{"formula": "methylated a-SiO2 slab modeling SiOCH, bearing 2.8 Si-CH3 groups and 1.4 OH groups per nm²", "case": "(1,3-cyclohexadiene)(p-cymene)ruthenium adsorbed on a full inhibitor layer of (dimethylamino)trimethylsilane (bound by SiMe3(NMe2) + H* → SiC3H9* + C2H7N; 0.7 per nm²), surface cell area 1.45 nm²", "xc": "transition-state theory on r2SCAN+rVV10", "remark": "not checked against measurements; one patch of a glass that a learned potential made; the slab may have a lower form; with estimated vibrations", "Arrhenius activation energy for molecular desorption (250 °C) [eV]": 0.70, "log10 A (s⁻¹), molecular desorption, 250 °C": 18.9, "log10 of the molecular desorption rate constant in s⁻¹ at 150 °C": 10.6, "log10 of the molecular desorption rate constant in s⁻¹ at 250 °C": 12.2}
{"formula": "clean Ru(0001) surface", "case": "(1,3-cyclohexadiene)(p-cymene)ruthenium adsorbed on a full inhibitor layer of acetylacetone (enol) (bound by Hacac → C5H7O2* + ½ H2; 2.5 per nm²), less one molecule per cell,, surface cell area 1.57 nm²", "xc": "transition-state theory on r2SCAN+rVV10", "remark": "not checked against measurements; with estimated vibrations", "Arrhenius activation energy for molecular desorption (250 °C) [eV]": 0.94, "log10 A (s⁻¹), molecular desorption, 250 °C": 18.9, "log10 of the molecular desorption rate constant in s⁻¹ at 150 °C": 7.7, "log10 of the molecular desorption rate constant in s⁻¹ at 250 °C": 9.9, "log10 of the molecular desorption rate constant in s⁻¹ at 350 °C": 11.3}
{"formula": "clean Mo(110) surface", "case": "MoCl5 adsorbed on a full inhibitor layer of 1,2,4-triazole (bound by triazole → C2H3N3*; 2.6 per nm²), surface cell area 1.54 nm²", "xc": "transition-state theory on r2SCAN+rVV10", "remark": "not checked against measurements; with estimated vibrations", "Arrhenius activation energy for molecular desorption (400 °C) [eV]": 2.69, "log10 A (s⁻¹), molecular desorption, 400 °C": 18.1, "log10 of the molecular desorption rate constant in s⁻¹ at 250 °C": -7.9, "log10 of the molecular desorption rate constant in s⁻¹ at 400 °C": -2.1, "log10 of the molecular desorption rate constant in s⁻¹ at 550 °C": 1.6}
{"formula": "bare TiN(100) slab", "case": "bis(cyclopentadienyl)dihydridomolybdenum adsorbed on a full inhibitor layer of acetic acid (bound by AcOH → C2H3O2* + ½ H2; 5.6 per nm²), surface cell area 1.78 nm²", "xc": "transition-state theory on r2SCAN+rVV10", "remark": "not checked against measurements; with estimated vibrations", "Arrhenius activation energy for molecular desorption (250 °C) [eV]": 0.44, "log10 A (s⁻¹), molecular desorption, 250 °C": 17.0, "log10 of the molecular desorption rate constant in s⁻¹ at 150 °C": 11.8, "log10 of the molecular desorption rate constant in s⁻¹ at 250 °C": 12.8}
{"formula": "a-Si3N4 with an areal density of 4.3 per nm² for NH2 and 4.3 per nm² for NH", "case": "bis(ethylcyclopentadienyl)ruthenium adsorbed on a full inhibitor layer of CF3COOH (bound by CF3COOH + NH2* → C2O2F3* + NH3; 3.4 per nm²), surface cell area 1.16 nm²", "xc": "transition-state theory on ωB97M-V//r2SCAN+rVV10", "remark": "not checked against measurements; one patch of a glass that a learned potential made; the slab has a lower form; with estimated vibrations", "Arrhenius activation energy for molecular desorption (250 °C) [eV]": 0.72, "log10 of the molecular desorption rate constant in s⁻¹ at 150 °C": 9.7, "log10 of the molecular desorption rate constant in s⁻¹ at 250 °C": 11.4, "log10 of the molecular desorption rate constant in s⁻¹ at 350 °C": 12.4}
{"formula": "a-HfO2 (6.7 OH/nm²)", "case": "hexafluoroacetylacetone (enol) adsorbed, surface cell area 1.19 nm²", "xc": "transition-state theory on ωB97M-V//r2SCAN+rVV10", "remark": "not checked against measurements; one patch of a glass that a learned potential made", "Arrhenius activation energy for molecular desorption (250 °C) [eV]": 1.16, "log10 of the molecular desorption rate constant in s⁻¹ at 150 °C": 4.3, "log10 of the molecular desorption rate constant in s⁻¹ at 250 °C": 6.9, "log10 of the molecular desorption rate constant in s⁻¹ at 350 °C": 8.7, "log10 of the molecular desorption rate constant in s⁻¹ at 450 °C": 9.9}
{"formula": "clean W(110) surface", "case": "tetrakis(dimethylamido)hafnium adsorbed on a full inhibitor layer of CF3COOH (bound by CF3COOH → C2OF3* + O* + ½ H2; 3.4 per nm²), less one molecule per cell,, surface cell area 1.48 nm²", "xc": "transition-state theory on optB88-vdW//r2SCAN+rVV10", "remark": "not checked against measurements; the adsorbed precursor is ionized, so this holds only at about one per cell; with estimated vibrations", "Arrhenius activation energy for molecular desorption (250 °C) [eV]": 1.56, "log10 of the molecular desorption rate constant in s⁻¹ at 150 °C": 0.5, "log10 of the molecular desorption rate constant in s⁻¹ at 250 °C": 4.1, "log10 of the molecular desorption rate constant in s⁻¹ at 350 °C": 6.5}
{"formula": "a-Al2O3 (7.2 OH/nm²)", "case": "H2 adsorbed on a full inhibitor layer of trichloro(propyl)silane (bound by Si(nPr)Cl3 + H* → SiC3H7Cl2* + HCl; 2.7 per nm²), surface cell area 1.11 nm²", "xc": "transition-state theory on optB88-vdW//r2SCAN+rVV10", "remark": "r2SCAN+rVV10 missed its lab check on layers' densities and losses; one patch of a glass that a learned potential made; the slab has a lower form", "Arrhenius activation energy for molecular desorption (250 °C) [eV]": 0.08, "log10 of the molecular desorption rate constant in s⁻¹ at 150 °C": 11.8, "log10 of the molecular desorption rate constant in s⁻¹ at 250 °C": 12.0, "log10 of the molecular desorption rate constant in s⁻¹ at 350 °C": 12.1, "log10 of the molecular desorption rate constant in s⁻¹ at 450 °C": 12.1}
{"formula": "a-Ta2O5 (4.7 OH/nm²)", "case": "MoCl5 adsorbed, surface cell area 1.27 nm²", "xc": "transition-state theory on rev-vdW-DF2//r2SCAN+rVV10", "remark": "not checked against measurements; includes a surface proton's move; one patch of a glass that a learned potential made; the slab has a lower form", "Arrhenius activation energy for molecular desorption (250 °C) [eV]": 2.16, "log10 of the molecular desorption rate constant in s⁻¹ at 150 °C": -7.7, "log10 of the molecular desorption rate constant in s⁻¹ at 250 °C": -2.7, "log10 of the molecular desorption rate constant in s⁻¹ at 350 °C": 0.6, "log10 of the molecular desorption rate constant in s⁻¹ at 450 °C": 3.0}
{"formula": "a-TiO2 (4.1 OH/nm²)", "case": "TiCl4 adsorbed, surface cell area 1.46 nm²", "xc": "transition-state theory on ωB97M-V//r2SCAN+rVV10", "remark": "not checked against measurements; one patch of a glass that a learned potential made; the adsorbed molecule has a nearly broken bond", "Arrhenius activation energy for molecular desorption (250 °C) [eV]": 1.47, "log10 of the molecular desorption rate constant in s⁻¹ at 150 °C": 0.1, "log10 of the molecular desorption rate constant in s⁻¹ at 250 °C": 3.5, "log10 of the molecular desorption rate constant in s⁻¹ at 350 °C": 5.7, "log10 of the molecular desorption rate constant in s⁻¹ at 450 °C": 7.3}
{"formula": "clean Cu(111) surface", "case": "bis(cyclopentadienyl)ruthenium adsorbed on a full inhibitor layer of 3-hexyne (bound by hexyne → C6H9* + ½ H2; 2.7 per nm²), surface cell area 1.48 nm²", "xc": "transition-state theory on rev-vdW-DF2//r2SCAN+rVV10", "remark": "not checked against measurements; with estimated vibrations", "Arrhenius activation energy for molecular desorption (250 °C) [eV]": 0.39, "log10 of the molecular desorption rate constant in s⁻¹ at 150 °C": 11.6, "log10 of the molecular desorption rate constant in s⁻¹ at 250 °C": 12.5, "log10 of the molecular desorption rate constant in s⁻¹ at 350 °C": 13.1}